| Formula | Space group | measured | Theory | Remark | Heat of formation [eV/atom] |
|---|---|---|---|---|---|
| Hf3S2Se2Te2 | P3m1 | - | LDA | - | -1.27 |
| VGa | Cmmm | - | LAK | - | -0.26 |
| AlGa2NAs2 | Imm2 | - | LAK | doubtful: it includes the strain energy of another functional's geometry | -0.39 |
| CdZn3O4 | P-4m2 | - | r2SCAN | - | -1.49 |
| MgCd3Zn2Se6 | P3m1 | - | r2SCAN | - | -0.88 |
| Sn3Ge3S4Te2 | Cm | - | LDA | doubtful: it includes the strain energy of another functional's geometry | -0.32 |
| Ca3CdF8 | Pm-3m | - | PBEsol | - | -3.52 |
| Nb5V | Cmmm | - | HSE06 | - | 0.04 |
| TiNb2B6 | R-3m | - | PBEsol | - | -0.92 |
| Mg3AlB8 | P6/mmm | - | HSE06 | - | -0.14 |
| TiNbCu4Al2 | Pmm2 | - | PBEsol | - | -0.14 |
| YVB4 | P6/mmm | - | r2SCAN | - | -0.71 |
| Pb2HgSeTe2 | P1 | - | MACE-MPA-0 (machine-learned potential) | - | -0.33 |
| trinickel silicide (Ni3Si) | Pm-3m | formation enthalpy = -149.1 kJ/mol, or -0.3863 eV/atom (298 K) | r2SCAN-L | - | -0.39 |
| Hf3S4Se2 | P31m | - | vdW-DF3-opt1 | - | -1.62 |
| stannite-type Cu2CdSiTe4 | - | - | optB88-vdW | - | -0.20 |